Calculated properties

| Crystal | Symmetry | System | Method | Result |
|---|---|---|---|---|
| δ′-Ti$_{2}$N | - | under biaxial strain of -1% in the (001) plane | r2SCAN | DOS within ~0.2 eV of E$_{F}$ 0.398 states/eV per atom; elastic strain energy 3.826 meV atom⁻¹; mean in-plane stress σ$_{∥}$ (positive = tensile) -5.071 GPa |
| Si$_{4}$GeC$_{3}$ | P-43m, cubic | (001) in-plane biaxial strain of +1.6%, no out-of-plane cell relaxation | rMS-RPBEl | DOS within ~0.2 eV of E$_{F}$ 0.130 states/eV per atom; elastic strain energy 7.141 meV atom⁻¹; mean in-plane stress σ$_{∥}$ (positive = tensile) 5.617 GPa |
| V2Pd | P4/nmm | at 2 GPa | HSE12s | DOS within ~0.2 eV of E$_{F}$ 0.655 states/eV per atom |
| C40 NbSi$_{2}$ | - | - | r2SCAN | DOS within ~0.2 eV of E$_{F}$ 0.347 states/eV per atom |
| MgSc3Cu2 | P4/mmm | - | PBEsol | DOS within ~0.2 eV of E$_{F}$ 0.739 states/eV per atom; Hill shear modulus 40.80 GPa; E$_{Hill}$ 102.8 GPa; second-order elastic constant C$_{11}$ 122.2 GPa; second-order elastic constant C$_{12}$ 48.53 GPa; second-order elastic constant C$_{13}$ 52.88 GPa |
| MgY$_{3}$N | Pm-3m, cubic | - | SCAN+rVV10 | DOS within ~0.2 eV of E$_{F}$ 1.029 states/eV per atom |
| TiCu7 | Fm-3m | on the lattice of TiIr7 | WC | DOS within ~0.2 eV of E$_{F}$ 0.805 states/eV per atom; spin polarisation in the vicinity of the Fermi level 57.00 % |
| BaMgIn$_{3}$ | I-4m2, tetragonal | under biaxial strain of +0.5% in the (001) plane | PBEsol | DOS within ~0.2 eV of E$_{F}$ 0.334 states/eV per atom; elastic strain energy 0.363 meV atom⁻¹; mean in-plane stress σ$_{∥}$ (positive = tensile) 0.357 GPa |
| CaAuZn$_{2}$Sn | I4mm, tetragonal | - | rMS-RPBEl | DOS within ~0.2 eV of E$_{F}$ 0.409 states/eV per atom |
| TiMo3B4 | Pmm2 | - | HSEsol+SOC | DOS within ~0.2 eV of E$_{F}$ 0.276 states/eV per atom |
| Pd$_{7}$Sb | Fm-3m, cubic | - | PBEsol | DOS within ~0.2 eV of E$_{F}$ 1.194 states/eV per atom; Hill shear modulus 44.54 GPa; E$_{Hill}$ 124.0 GPa; second-order elastic constant C$_{11}$ 222.1 GPa; second-order elastic constant C$_{12}$ 176.7 GPa; second-order elastic constant C$_{44}$ 69.81 GPa |
| V$_{2}$WIn | P4/mmm, tetragonal | same cell size and shape as Ti$_{2}$WIn | HSE06 | DOS within ~0.2 eV of E$_{F}$ 0.761 states/eV per atom; spin polarisation in the vicinity of the Fermi level 42.68 %; largest local magnetic moment (spin contribution) 1.953 μB |
| Sc$_{2}$Te | P4/nmm, tetragonal | - | LDA | DOS within ~0.2 eV of E$_{F}$ 1.055 states/eV per atom |
| YHf$_{2}$Rh$_{3}$ | P4/mmm, tetragonal | - | HISS+SOC | DOS within ~0.2 eV of E$_{F}$ 0.352 states/eV per atom |
| Ti$_{2}$RuMoN$_{2}$ | Imm2, orthorhombic | - | HSE06 | DOS within ~0.2 eV of E$_{F}$ 0.236 states/eV per atom |
| gray As | - | - | r²SCAN+D3(BJ) | DOS within ~0.2 eV of E$_{F}$ 0.067 states/eV per atom |